Calculated properties

formula	symmetry	theory	remark	result	experimental value
NbTaSi	I4/mmm	HSE03	-	electronic density of states near the Fermi level (within about 0.4 eV) 0.427 states/eV per atom	-
L12 Pt3Fe	Pm-3m	AM05	-	electronic density of states near the Fermi level (within about 0.4 eV) 1.148 states/eV per atom; spin polarization near the Fermi level -40.38 %; largest local magnetic moment (spin contribution) 3.230 Bohr magnetons	ordered moment 3.3 μB (for Fe)
MgInZr8Cu2	I4/mmm	r2SCAN+SOC	-	electronic density of states near the Fermi level (within about 0.4 eV) 0.790 states/eV per atom	-
hexagonal Ta$_{2}$VN$_{3}$	P6$_{3}$/mmc, hexagonal	BEEF-vdW	-	electronic density of states near the Fermi level (within about 0.4 eV) 0.401 states/eV per atom	-
orthorhombic Hf$_{3}$C	Immm, orthorhombic	HSE06	-	electronic density of states near the Fermi level (within about 0.4 eV) 0.547 states/eV per atom; highest phonon frequency at q = 0 for the cell used in the calculation 618.8 cm^-1	-
trigonal Sn$_{3}$Bi$_{2}$Se$_{6}$	P$\bar{3}$1m, trigonal	r2SCAN+rVV10	-	electronic density of states near the Fermi level (within about 0.4 eV) 0.126 states/eV per atom	-
monoclinic ZrTaSi$_{2}$O$_{7}$	C2, monoclinic	MS1	doubtful: a missing or small moment may come from starting with too little spin, or none	electronic density of states near the Fermi level (within about 0.4 eV) 0.252 states/eV per atom	-
orthorhombic SrCdCu$_{4}$O$_{6}$	Pmm2, orthorhombic	HSE06	-	electronic density of states near the Fermi level (within about 0.4 eV) 0.217 states/eV per atom	-
Sc3VO6	R3	r²SCAN	doubtful: the run may have ended in a false, metastable or unconverged electronic or spin state	electronic density of states near the Fermi level (within about 0.4 eV) 0.339 states/eV per atom; spin polarization near the Fermi level 100 %; highest phonon frequency at q = 0 for the cell used in the calculation 679.5 cm^-1	-
orthorhombic TaSi$_{7}$C$_{2}$Ge$_{6}$	Imm2, orthorhombic	TPSS	-	electronic density of states near the Fermi level (within about 0.4 eV) 0.230 states/eV per atom	-
trigonal Sc$_{5}$YN$_{6}$	P$\bar{3}$m1, trigonal	PBEsol	-	electronic density of states near the Fermi level (within about 0.4 eV) 0.043 states/eV per atom	-
Fe2Co4NiPtB4	Amm2, No. 38	r²SCAN	-	electronic density of states near the Fermi level (within about 0.4 eV) 0.543 states/eV per atom; spin polarization near the Fermi level -55.42 %; highest phonon frequency at q = 0 for the cell used in the calculation 544.7 cm^-1; largest local magnetic moment (spin contribution) 2.830 Bohr magnetons	-